Calculated properties

Within HSE06, a Mg–W defect pair (Mg_Hf–W_Hf) in ordered Hf0.5Zr0.5O2 (Pc, No. 7) (polar orthorhombic phase, Hf and Zr in alternate (001) planes, charge +1, spin 1/2, about C1 symmetry, nucleus: O with 2 Zr at 2.06 to 2.18 Å, 1 Hf at 2.07 Å and 1 Mg at 2.38 Å, 2.81 Å from the atom with the most spin) is found to have a ¹⁷O A-tensor eigenvalue of smallest magnitude of -1.67 MHz, a principal component of A(¹⁷O) with the second-largest magnitude of -1.76 MHz, a largest-magnitude principal value of the ¹⁷O hyperfine tensor of -14.0 MHz and a core-polarization contribution to the ¹⁷O isotropic hyperfine coupling constant of 3.14 MHz.
Within HSE06, a Ca–vacancy defect pair (Ca_Zr–V_O) in monoclinic zirconium dioxide (P21/c, No. 14) (charge +1, spin 1/2, on the O site with 3 Zr at a mean 2.09 Å, about C1 symmetry, nucleus: O with 2 Zr at 2.15 to 2.25 Å and 1 Ca at 2.27 Å, with the most spin) (remark: this charge is never the stable one) is found to have a ¹⁷O A-tensor eigenvalue of smallest magnitude of 77.5 MHz, a principal component of A(¹⁷O) with the second-largest magnitude of 78.9 MHz, a largest-magnitude principal value of the ¹⁷O hyperfine tensor of -291 MHz and a core-polarization contribution to the ¹⁷O isotropic hyperfine coupling constant of 105 MHz.